Simulation summary

## cleavage of the Si–N bond in the silicon nitride model cluster Si(NHSiH3)(OH)2-NHSiH3 by aqueous OH⁻ in the presence of N(CH3)4⁺, with 3 extra water molecules treated explicitly, 1 mol L⁻¹ preassembled etchant, via an associative pathway
B3LYP-D4/C-PCM results
remark: this method missed its lab check; ωB97M-V's Si-N barriers are far below those from measured etch rates
Gibbs energy rise at 25 °C (between the two points that set ωB97M-V's barrier): 80.5 kJ/mol

## aqueous cleavage of the Si-C bond of Si(OH)2-CH2 in the ring Si(OH)2CH2(SiH2CH2) (a cluster model of SiC or SiCO) by OH⁻, associative pathway, 3 additional explicit waters, etchant concentration 1 mol/L
B3LYP-D4/C-PCM results
remark: this method missed its lab check
Gibbs energy rise at 25 °C (between the two points that set ωB97M-V's barrier): 57.3 kJ/mol

## Si-O scission of Si(CF3)(OH)2-OSiH3 by H2O in pure water, modelling a low-k film or a silane-derived monolayer, microsolvated by 3 additional waters, in pure water, associative channel
B3LYP-D4/C-PCM results
remark: this method missed its lab check
Gibbs energy rise at 25 °C (between the two points that set ωB97M-V's barrier): 51.8 kJ/mol

## aqueous cleavage of the Si-H bond of SiH-H on an edge of a ten-atom cage cut from silicon and capped with H, as on a (100) face (a cluster model of silicon) by OH⁻ with N(CH3)4⁺, with 3 extra water molecules treated explicitly, 1 mol L⁻¹ preassembled etchant, via an associative pathway
B3LYP-D4/C-PCM results
remark: this method missed its lab check; B3LYP-D4 and ωB97M-V disagree, so the saddle may be misplaced
Gibbs energy rise at 25 °C (between the two points that set ωB97M-V's barrier): 86.2 kJ/mol

## Si–C scission (cluster: Si(OH)3-CH3, model for: low-k OSG, etchant: aq. HF2⁻), 1 additional explicit water molecule(s), etchant 1 mol/L, associative pathway
B3LYP-D4/C-PCM results
remark: this method missed its lab check; B3LYP-D4 and ωB97M-V disagree, so the saddle may be misplaced; with so few waters the barrier may be far off
Gibbs energy rise at 25 °C (between the two points that set ωB97M-V's barrier): 180.7 kJ/mol

## reaction in water of the HF2⁻ anion with the silicon nitride model compound Si(NH2)2(OH)-NHSiH3 to break the Si–N bond, no added explicit waters, c(etchant) = 1 mol dm⁻³, via an associative pathway
B3LYP-D4/C-PCM results
remark: this method missed its lab check; probably overstates the barrier, as another protonated group would leave first; with so few waters the barrier may be far off; ωB97M-V's Si-N barriers are far below those from measured etch rates
Gibbs energy rise at 25 °C (between the two points that set ωB97M-V's barrier): 76.9 kJ/mol

## neutral Si–N hydrolysis of SiF3-NHSiH3 (Si3N4 cluster model) in water, microsolvated by 2 additional waters, in pure water, associative channel
B3LYP-D4/C-PCM results
remark: this method missed its lab check; ωB97M-V's Si-N barriers are far below those from measured etch rates
Gibbs energy rise at 25 °C (between the two points that set ωB97M-V's barrier): 51.0 kJ/mol

## the aqueous cleavage of the Hf-O bond of HfF3-OSi(OH)3 (a cluster model of a silicate of Hf) by acid hydrolysis with H3O⁺, 3 further explicit waters, etchant at 1 mol/L, hydrolysis
B3LYP-D4/C-PCM results
remark: this method missed its lab check; B3LYP-D4 and ωB97M-V disagree, so the saddle may be misplaced; the metal has fewer neighbors than in many solids, so may react far more easily than its film; the metal may hold too few waters; ωB97M-V's barriers on metals are below measured ones; forms with a further bridge, which can be much lower, were left out
Gibbs energy rise at 25 °C (between the two points that set ωB97M-V's barrier): 47.5 kJ/mol

## aqueous cleavage of the Si-C bond of Si(OH)-CH2 at a corner of the cage Si4(CH2)6, whose other corners bear H (a cluster model of SiC) by acid hydrolysis with H3O⁺, 3 extra explicit H2O, [etchant] = 1 M, dissociative mechanism
B3LYP-D4/C-PCM results
remark: this method missed its lab check; probably too high, as the hydronium must stay beside the bond
Gibbs energy rise at 25 °C (between the two points that set ωB97M-V's barrier): 159.1 kJ/mol

## aqueous cleavage of the Si-Si bond of SiF-Si at a corner of a ten-atom cage cut from silicon and capped with H, as on a (111) face (a cluster model of silicon) by F⁻ with NH4⁺, with 3 extra water molecules treated explicitly, 1 mol L⁻¹ preassembled etchant, via an associative pathway
B3LYP-D4/C-PCM results
remark: this method missed its lab check; B3LYP-D4 and ωB97M-V disagree, so the saddle may be misplaced
Gibbs energy rise at 25 °C (between the two points that set ωB97M-V's barrier): 111.2 kJ/mol

## Si-F cleavage reaction between the OH⁻ anion and halogen-etched silicon in aqueous media (cluster model: Si(SiH3)3-F), associative pathway, 6 additional explicit waters, etchant concentration 1 mol/L
B3LYP-D4/C-PCM results
remark: this method missed its lab check
Gibbs energy rise at 25 °C (between the two points that set ωB97M-V's barrier): 22.5 kJ/mol

## the aqueous cleavage of the Si-O bond of Si(OH)2-O in the ring Si(OH)2O(SiH2O)2 (a cluster model of strained SiO2) by HF2⁻ with NH4⁺, 3 further explicit waters, etchant at 1 mol/L, its parts already together, associative path
B3LYP-D4/C-PCM results
remark: this method missed its lab check
Gibbs energy rise at 25 °C (between the two points that set ωB97M-V's barrier): 49.6 kJ/mol

## Ge-Ge bond oxidation of GeH(OH)2-GeH3 (germanium cluster model) by H2O2 with F⁻ in aqueous solution, 3 extra explicit H2O, preassociated etchant at 1 mol/L, multistep oxidation
B3LYP-D4/C-PCM results
remark: this method missed its lab check; ωB97M-V's barriers for Ge and SiGe are far above those from measured etch rates
Gibbs energy rise at 25 °C (between the two points that set ωB97M-V's barrier): 108.7 kJ/mol